HSE gives a (010)-oriented surface of ClNOs2P2 (Pc) (16.8 Å thin film) an electron affinity of 5.2 eV.
LDA predicts that the (110) surface of ZnO (F-43m) (8.0 Å film) has an electron affinity of 5.0 eV. As measured, ZnO (P63mc) has an electron affinity of 4.3 eV.
GGA-PBE predicts that a (100)-oriented surface of CdS3Zn2 (I-4m2) (5.9 Å thin film) has an electron affinity of 3.9 eV.
rVV10 gives a freestanding sheet of Mo3S4Se4W (R3m) (2L) (remark: doubtful) an electron affinity of 3.8 eV.
r²SCAN predicts that a freestanding sheet of HfSSe has an electron affinity of 5.1 eV.
GGA-PBEsol gives a (100)-oriented surface of InN3Sc2 (C2/m) (20.4 Å thin film) an electron affinity of 3.4 eV.
GGA-PBE predicts that a freestanding sheet of Ga2SSe (remark: doubtful) has an electron affinity of 4.2 eV.
PBE+D3(BJ) predicts that a sheet of BiSb3Te6 (Cm) (2 layers) has an electron affinity of 4.3 eV.
GGA-PBEsol gives a (010)-oriented surface of Ge2Sb2Te5 (Cm) (12.0 Å thin film) an electron affinity of 4.2 eV.
WC gives a (0001) thin film of Lu2O3 (roughly 12 Å in thickness, outermost O sites occupied by S) an electron affinity of 5.0 eV.
LDA gives a (110)-oriented surface of stishovite (O2Si) (P4_2/mnm) (9.0 Å thin film) an electron affinity of 4.6 eV. In the lab, O2Si (amorphous) shows an electron affinity of 0.9 eV (300 K, approximate).
PBEsol+D3 predicts that a sheet of InTe (P63/mmc) (1 layer) has an electron affinity of 3.7 eV.